DFT results

HISS predicts that interstitial oxygen near the interface between SiO2 and Si(110) (d = 1.2 Å into Si from interface 2, 2-fold Si coordination for q = 0, 2-fold for q = -2) (remark: one site in one model; shallow levels aren't counted) has a stable charge across the gap of Si of 0.00 e.

HSE06 predicts that Ge on Si's site near the interface of HfO2/SiO2 on Si(001) (2.5 Å into the amorphous SiO2 from interface 2, the first interface of SiO2 with HfO2, at a site bonded to 4 O) (remark: one site in one model; shallow levels aren't counted) has a stable charge across the gap of Si of 0.00 e.

TASK predicts that an O vacancy near the interface of Si4O5N2 on Si(001) (1.5 Å into the amorphous Si4O5N2 from interface 1) (remark: one site in one model; shallow levels aren't counted) has a stable charge across the gap of Si of 0.00 e.

HISS predicts that interstitial oxygen near the interface between HfO2 and Si(001) (interface 2, lower Si (001) face/HfO2, 0.9 Å on the Si side, 2 Si coordination for charge 0, 2 Si coordination for charge -2) (remark: one site in one model; shallow levels aren't counted) has a stable charge across the gap of Si of 0.00 e.

TASK gives an O vacancy near the interface of Hf0.5Zr0.5O2/SiO2 on Si(001) (0.9 Å into the amorphous SiO2 from interface 2, the first interface of SiO2 with Hf0.5Zr0.5O2, at a site bonded to 1 Si + 1 Zr) (remark: one site in one model; shallow levels aren't counted; includes a wider rearrangement of the stack) a stable charge across the gap of Si of 2 e.